- Sb2Se3 [R-3c]: hybrid DFT (HSE06) calculated least direct gap 0.63 eV, calculated band gap with spin-orbit coupling 0.29 eV, calculated least direct gap with spin-orbit coupling 0.41 eV [experimental value: Sb2Se3 (orthorhombic, Pnma): band gap = 1.2 eV; Sb2Se3 (phase not stated): smallest direct gap = 1.17 eV (polycrystal, stoichiometric)]
- BrCl2Ir [C2/m]: hybrid DFT (HSE06) calculated least direct gap 3.04 eV, calculated band gap with spin-orbit coupling 2.93 eV, calculated least direct gap with spin-orbit coupling 3.00 eV
- Ag2CuO4P [P1]: hybrid DFT (HSE06) calculated least direct gap 2.22 eV, calculated band gap with spin-orbit coupling 1.60 eV
- SrLaNiTaO6 [Cm]: r2SCAN+U calculated least direct gap 3.07 eV, calculated band gap with spin-orbit coupling 2.89 eV
- Ra3SeTe2 [P-3m1]: r2SCAN+rVV10 calculated least direct gap 2.37 eV, calculated band gap with spin-orbit coupling 1.92 eV
- KPrS2 [R-3m]: hybrid DFT (HSE06) (remark: 4f levels left out) calculated least direct gap 3.61 eV
- Br4Pd4Te3 [P-1]: hybrid DFT (HSE06) calculated least direct gap 1.49 eV, calculated band gap with spin-orbit coupling 1.33 eV, calculated least direct gap with spin-orbit coupling 1.48 eV
- Cu2NdO2TbTe2 [P4mm]: hybrid DFT (HSE06) (remark: 4f levels left out) calculated least direct gap 2.52 eV, calculated band gap with spin-orbit coupling 1.88 eV, calculated least direct gap with spin-orbit coupling 2.33 eV